Calculated properties

According to DFT (PBEsol), the (11-20) surface of FeCoNi in P3m1 (3.7 Å film) has a magnetization M of 1.77 Bohr magnetons per atom.

According to PW91, a (11-20)-oriented surface of trigonal As2MnNb in P-3m1, #164 (film thickness 6.8 Å) has a magnetization M of 0.86 Bohr magnetons per atom.

At the DFT (PBEsol) level, a (10-10)-oriented surface of NiAs-type chromium monotelluride (film thickness 10.5 Å) shows a magnetization M of 1.79 Bohr magnetons per atom.

According to DFT (PBE), a (101)-oriented surface of tetragonal Ge2LaMn2 in I4/mmm, #139 (film thickness 3.8 Å) has a magnetization M of 1.27 Bohr magnetons per atom.